NiAgAl2 (space group R3m), (11-20) surface, 4.3 Å film | GGA-PBE | surface energy: 1.1 J/m2
TiSiO4 (space group Pmn21, no. 31) | rigid-ion Morse (force field) (remark: without LO-TO splitting) | highest zone-center phonon frequency: 956 cm-1
TaNb2Al9 (space group Immm), (001) surface, 11.5 Å film | r²SCAN | work function: 4.4 eV
In2Ga3AlAs6 (space group Cm, no. 8) | PET-OMat-S (machine-learned potential) | volume: 26 Å³/atom
HfSSe (space group P3m1, no. 156), sheet, 5-layer | PBE+D3(BJ) | electron affinity: 5.1 eV
CdSnI3Br (space group Cm, no. 8), sheet, 1-layer slab | DFT-LDA | hole mass (harmonic mean over directions): 0.709 m_e
PdNiGe2 (space group Pmn21, no. 31), (100) slab, 3.6 Å thick | GGA-PBEsol | density of states within about 0.4 eV of the Fermi level: 0.643 states/eV per atom
B12P6As3Bi2Sb (space group Pm) | GGA-PBEsol | energy of mixing from B4P2AsSb and B4P2AsBi in the Pmm2 structure: 0.645 meV/atom
Ca2TeSe (space group P4/mmm, no. 123) | DFT-LDA | computed band gap: 1.4 eV
IrCoCdSi (space group P4mm, no. 99), (110) slab, 6.0 Å thick | GGA-PBEsol | net magnetic moment: 0.2 μB/atom
WSiC2 (space group R3m, no. 160), point defect N_{C} (4-fold site), substitution level 1/14 | r²SCAN | lattice constant a: 3.092 Å | lattice constant c: 16.75 Å | mean distance from the doped site to its 4 nearest neighbours: 1.987 Å | change in volume per atom: -0.682 %
VSnS4 (space group P2/m, no. 10), sheet, 2-layer | PBE+D3(BJ) | work function: 6.0 eV
W4SeTe7 (space group Pm, no. 6), point defect Mo_{W} (site 1 of 4), substitution level 1/8 | optB88-vdW (remark: doubtful: it includes the strain energy of another functional's geometry) | substitution energy: -0.6 eV
Cd2HgS2Se (space group P3m1, no. 156), point defect Cl_{S} (next to 3 Cd and 1 Hg), substitution level 1/12 | GGA-PBE | lattice constant a: 4.309 Å | lattice constant c: 21.07 Å | mean distance from the doped site to its 4 nearest neighbours: 2.947 Å | change in volume per atom: 2.177 %
HfN (space group P63/mmc, no. 194), (10-10) slab, 10.8 Å thick | GGA-PBE (remark: doubtful: it includes the strain energy of another functional's geometry) | surface energy: 2.2 J/m2
chalcopyrite BeSnAs2, (110) slab, 7.9 Å thick | r2SCAN+rVV10 | ionization energy: 5.2 eV